Simulation summary

compound	case	theory	remark	result
Hf$_{0.5}$Zr$_{0.5}$O$_2$:Mg (Pca2₁, 3.12% cation-site substitution, 1.56% of O sites vacant for charge balance)	(111) film, +2% epitaxial strain, one Zr$_{16}$Hf$_{15}$MgO$_{63}$ SQS supercell	r²SCAN+rVV10	not checked against measurements	⟨ε^S⟩, static relative permittivity 25.6; out-of-plane static dielectric constant at fixed strain 24.4; mean high-frequency relative permittivity 4.82; low-frequency dielectric constant along [100], the long axis, at constant strain 21.0; static dielectric constant along b at fixed strain 27.5; ε$_c$ at fixed strain (static, polar axis) 28.2
polar orthorhombic ZrO$_2$ (space group Pca2_1) with 12.5% of the cations replaced by Sc and 12.5% by Nb	cell and ions relaxed to zero stress, single Zr$_{24}$Sc$_4$Nb$_4$O$_{64}$ SQS cell	DFT-r2SCAN	-	⟨ε^S⟩, static relative permittivity 27.6; low-frequency dielectric constant along [100], the long axis, at constant strain 23.1; static dielectric constant along b at fixed strain 29.8; ε$_c$ at fixed strain (static, polar axis) 30.0